When Cs2BaUSe4 (space group P2/m, no. 10) is calculated with r2SCAN+rVV10, the site moments (U) is 2.02 μB.
We ran r2SCAN+rVV10 on Rb6AgCl8 (space group R-3, no. 148) and found that its site moments (Ag) is 0.37 μB.
We ran r2SCAN on Li2Tl2US4 (space group C2/m, no. 12) and found that its site moments (U) is 1.91 μB.
We ran r2SCAN on FeRhPtGa (space group I-4m2) and found that its site moments (Fe) is 3.37 μB, its site moments (Rh) is 0.52 μB and its site moments (Pt) is 0.25 μB.
We ran r2SCAN on Sc12Co6Pt (space group Im-3, no. 204) and found that its site moments (Sc) is 0.17 μB and its site moments (Co) is -0.83 μB.
We ran r2SCAN+U on Mg2VWO6 (space group P1) and found that its site moments (V) is 1.54 μB and its site moments (W) is 0.44 μB.
We ran r2SCAN+U on BiMgCrO5 (space group P21/c, no. 14) and found that its site moments (Cr) is 0.79 μB.
When Ti12SnSb3 (space group Pmmm, no. 47) is calculated with r2SCAN, the site moments (Sn) is -0.05 μB.
We ran r2SCAN on MnNiIr6 (space group P4/mmm) and found that its site moments (Mn) is 3.27 μB and its site moments (Ni) is -1.02 μB.
When CrNpF6 (space group R-3, no. 148) is calculated with r2SCAN+U, the site moments (Cr) is 2.47 μB and the site moments (Np) is 3.41 μB.
When Ti3Co4Zn (space group R-3m, no. 166) is calculated with r2SCAN, the site moments (Zn) is -0.05 μB.
We ran r2SCAN+rVV10 on Tl3Ce2VSe6 (space group C2/m, no. 12) and found that its site moments (V) is 2.24 μB.
When NiCoPuO6 (space group P-31c) is calculated with r2SCAN+U, the site moments (Ni) is 1.68 μB, the site moments (Co) is 0.05 μB, the site moments (Pu) is 1.27 μB and the site moments (O) is -0.05 μB.
We ran r2SCAN+rVV10 on NpPuTe6 (space group Amm2) and found that its site moments (Np) is 3.80 μB and its site moments (Pu) is 4.94 μB.
We ran r2SCAN on CoPdSi (space group P4/nmm, no. 129) and found that its site moments (Co) is 0.34 μB.
When KCoScCl6 (space group C2, no. 5) is calculated with r2SCAN+U+rVV10, the site moments (Co) is 2.68 μB.